* InGaZnO₄ with an amorphous structure, O atom (of a hydroxyl; neighbours Ga at 1.96 Å (which has 5 O), Zn at 2.07 Å (5 O), In at 2.55 Å (5 O); H at 1.000 Å; 1.0 Å from the defect) at interstitial H (charge -1; as a hydroxyl; nearest metals Ga at 2.6 Å, Zn at 2.6 Å, Zn at 2.8 Å, In at 2.9 Å and In at 3.1 Å): HSE06 ΔSCF on r²SCAN geometries (remark: a learned potential made the glass; metals trap two of the electrons, and in HSE06 such forms are almost never as stable as charge +1; without the cell's charged background, about 0.2 eV higher per unit of positive charge) O 1s core-level binding energy shift relative to the O average in the defect-free film 0.48 eV
* hydroxylated α-Al₂O₃(0001) slab carrying 15.3 bridging OH groups per square nanometer of surface, O atom (in C2H6AlO; bonded to H and Al; accepting an H bond from O) of the adsorbed product of the step O-AlEt2* + H2O → O-AlEt(OH)* + C2H6 (earlier: AlEt3 monomer binds at O-H and loses Et as C2H6), coverage 0.73 per nm²: r²SCAN ΔSCF on r²SCAN+rVV10 geometries (remark: not checked against measurements; the product may have lower forms) O 1s BE shift from O with 2 bonded H neighbors in H₂O vapor -4.01 eV, O 1s binding-energy shift excluding final-state relaxation, relative to O coordinated to 2 H in gaseous H₂O -1.78 eV, O 1s BE shift due to final-state effects, referenced to O with 2 bonded H neighbors in H₂O vapor -2.23 eV
* amorphous phase of In-Ga-Zn-O with 2:1:1 cation stoichiometry, O atom (of a hydroxyl; neighbours Ga at 1.93 Å (which has 4 O), Zn at 2.01 Å (5 O), In at 2.30 Å (6 O); H at 0.974 Å; 0.97 Å from the defect) at interstitial H (charge -1; as a hydroxyl; nearest metals Ga at 2.3 Å, Zn at 2.5 Å, In at 2.7 Å, In at 2.8 Å and Zn at 2.8 Å): HSE06 ΔSCF on r²SCAN geometries (remark: a learned potential made the glass; it may ionize in a larger cell; metals trap two of the electrons, and in HSE06 such forms are almost never as stable as charge +1; includes a lasting rearrangement of the glass; without the cell's charged background, about 0.2 eV higher per unit of positive charge) O 1s core-level binding energy shift relative to the O average in the defect-free film 2.29 eV
* amorphous Ga-Zn oxide (Ga:Zn = 1:1), O atom (neighbours Ga at 1.88 Å (which has 4 O), Zn at 1.93 Å (4 O), Ga at 1.96 Å (5 O)), defect-free, quenched sample 1: HSE06 ΔSCF on r²SCAN geometries (remark: not checked against measurements; a learned potential made the glass) O 1s core-level binding energy shift relative to the O average in the defect-free film -0.16 eV